| compound | space group | case | functional | remark | ΔE_sub [eV] |
|---|---|---|---|---|---|
| monoclinic In₃O₂Sr₇ | P2/m | Fe dopant on an In site (next to 2 In and 10 Sr), 1 out of 6 | LDA | doubtful: it includes the strain energy of another functional's geometry | 3.6 |
| cubic C₂N₄Si | Pn3̄m | Ge dopant on a N site, 1 out of 16 | r2SCAN | - | 5.3 |
| monoclinic As₄Ga₃In₃N₂ | Cm | C dopant on a N site, 1 out of 6 | PBEsol | - | 2.0 |
| C14 Cr₂Ti | - | Pd dopant on a Cr site (6-fold site), 1 out of 24 | MACE-MPA-0 (machine-learned potential) | - | -0.3 |
| tetragonal Cd₂Se₄Sn | I4̄2m | Sb dopant on a Se site, 1 out of 20 | MACE-MPA-0 (machine-learned potential) | - | 1.4 |
| tetragonal GeHf₂ | I4/mcm | In dopant on a Ge site, 1 out of 8 | r2SCAN+rVV10 | doubtful: it includes the strain energy of another functional's geometry | 2.0 |
| Au4Sn2Sb | P21/m | Ga substituting for Au (7-fold site), 1 in 16 | r2SCAN+SOC | doubtful: it includes the strain energy of another functional's geometry | 0.3 |
| monoclinic Ge₃O₈Sn | P2/m | Ga dopant on a Sn site, 1 out of 4 | PET-MAD-S 1.6 (machine-learned potential) | - | 0.3 |